DFT results

Within r²SCAN+rVV10, LiAlHO (space group Pm) is found to have a mass density of 1.80 g/cm3, a formation energy ΔE_cp relative to the most competing phases of 212 meV atom⁻¹ and an energy of cohesion of 4.08 eV per atom. Within r2SCAN, tantalum pentoxide (space group I41/amd, No. 141) (spin-paired calculation) is found to have a mass density of 7.60 g/cm3 and an energy of cohesion of 7.39 eV per atom. As measured, Ta2O5 (phase not stated) has a density of 8.02 g/cm³ and a cohesive energy of 7.16 eV per atom (atomization enthalpy at 298 K, from measured heats, thermochemical cycle). Y2Be2[B2O6(OH)](OH)3 (space group P21, No. 4) was studied in r²SCAN+rVV10, where its mass density equals 3.94 g/cm3, its formation energy ΔE_cp relative to the most competing phases equals 29 meV atom⁻¹ and its energy of cohesion equals 5.96 eV per atom. PrEuTiO4 (space group Pccn, No. 56) was studied in r²SCAN+U, where its mass density equals 6.94 g/cm3 and its formation energy ΔE_cp relative to the most competing phases equals 22 meV atom⁻¹. KCuMnF6 (space group P42/mmc) was studied in r²SCAN+U, where its mass density equals 3.58 g/cm3 and its formation energy ΔE_cp relative to the most competing phases equals 33 meV atom⁻¹. Within r2SCAN, Li5(B2H7)2(BH4)3 (space group P21/c, No. 14) is found to have a mass density of 0.73 g/cm3, a formation energy ΔE_cp relative to the most competing phases of 30 meV atom⁻¹ and an energy of cohesion of 3.24 eV per atom. Within r2SCAN, Ga3Al10O17 (space group Cmcm, No. 63) is found to have a mass density of 3.96 g/cm3, a formation energy ΔE_cp relative to the most competing phases of 108 meV atom⁻¹, an energy of cohesion of 5.97 eV per atom and a DOS at E_F of 0.02 per eV per atom. Within r²SCAN+U, Ni3Fe8TeO18 (space group P3, No. 143) is found to have a mass density of 5.61 g/cm3 and a formation energy ΔE_cp relative to the most competing phases of 20 meV atom⁻¹.